First-principles data

Formula & System & Theory & Shortest bond from adsorbate C to surface Ru [Å] & C-C bond length within the adsorbate [Å] \\
\hline
star-C4 adsorbed on Ru(0001) & star-C4: three bare carbon atoms around a fourth & rev-vdW-DF2 & 2.02 & 1.51 \\